r2SCAN+D3(BJ)-ATM predicts that Mg4Al2Ta2SeN7 in P1 (far pair) (remark: doubtful: it includes the strain energy of another functional's geometry) has a pairwise interaction energy ΔE$_{int}$ (positive = repulsive) of -0.774 eV.
r2SCAN+rVV10 gives CaSb$_7$Te$_6$ in Cm, monoclinic (middle impurity pair) (remark: doubtful: it includes the strain energy of another functional's geometry) a pairwise interaction energy ΔE$_{int}$ (positive = repulsive) of 2.039 eV.
DFT (PBEsol) predicts that Au$_5$Ba$_2$Br$_{10}$Rb$_{13}$ in I4, tetragonal (two widely spaced dopants) (remark: doubtful: the reference from which the result counts may be unsound) has a pairwise interaction energy ΔE$_{int}$ (positive = repulsive) of 0.613 eV.
HISS gives C$_8$GeMg$_8$N$_{15}$ in C2/m, monoclinic (two widely spaced dopants) (remark: doubtful: it includes the strain energy of another functional's geometry) a pairwise interaction energy ΔE$_{int}$ (positive = repulsive) of -0.654 eV.
r2SCAN+D3(BJ) predicts that In9Ga3SbSe11 in P-62m (middle pair) has a pairwise interaction energy ΔE$_{int}$ (positive = repulsive) of -0.229 eV.
DFT (PBEsol) gives Ag$_{10}$AlAu$_2$Sn$_3$ in P4mm, tetragonal (middle impurity pair) a pairwise interaction energy ΔE$_{int}$ (positive = repulsive) of 0.128 eV.
DFT (r2SCAN) predicts that As$_2$Mo$_9$Nb$_3$S$_6$Se$_{16}$ in Cm, monoclinic (two widely spaced dopants) (remark: doubtful: it includes the strain energy of another functional's geometry) has a pairwise interaction energy ΔE$_{int}$ (positive = repulsive) of -0.073 eV.
MS-B86bl gives AsBe$_{13}$Te$_{12}$ in P1, triclinic (two dopants in close proximity) (remark: doubtful: it includes the strain energy of another functional's geometry) a pairwise interaction energy ΔE$_{int}$ (positive = repulsive) of 0.053 eV.
DFT (PBEsol) gives Al$_3$Co$_5$Si$_6$Zn in P31m, trigonal (two widely spaced dopants) (remark: doubtful) a pairwise interaction energy ΔE$_{int}$ (positive = repulsive) of 0.446 eV.
GFN1-xTB (tight binding) gives Ti8Nb2C7N in P1 (close pair) a pairwise interaction energy ΔE$_{int}$ (positive = repulsive) of 0.032 eV.
DFT (PBEsol) predicts that PdW$_{15}$ in R$\bar{3}$m, rhombohedral (two dopants in close proximity) (remark: doubtful) has a pairwise interaction energy ΔE$_{int}$ (positive = repulsive) of -0.607 eV.
hybrid DFT (HSE06) gives Ba$_3$CaClO$_8$Ru$_2$ in Cm, monoclinic (middle impurity pair) (remark: doubtful: it includes the strain energy of another functional's geometry) a pairwise interaction energy ΔE$_{int}$ (positive = repulsive) of -5.698 eV.
HSE06+D3(BJ) gives Ga8RhSe7 in C2/m (close pair) (remark: doubtful: it includes the strain energy of another functional's geometry) a pairwise interaction energy ΔE$_{int}$ (positive = repulsive) of -1.498 eV.
vdW-DF2 gives Ag$_4$ClHg$_2$S$_5$Se$_2$Sn$_2$ in Cm, monoclinic (two widely spaced dopants) (remark: doubtful: it includes the strain energy of another functional's geometry) a pairwise interaction energy ΔE$_{int}$ (positive = repulsive) of -0.183 eV.
r2SCANh predicts that Ca$_2$Cl$_{11}$Ge$_2$INa$_4$ in P1, triclinic (two dopants in close proximity) (remark: doubtful: it includes the strain energy of another functional's geometry) has a pairwise interaction energy ΔE$_{int}$ (positive = repulsive) of -0.008 eV.
r2SCAN+SOC predicts that B$_7$Nb$_6$Pt in C2/c, monoclinic (two widely spaced dopants) (remark: doubtful: it includes the strain energy of another functional's geometry) has a pairwise interaction energy ΔE$_{int}$ (positive = repulsive) of 0.014 eV.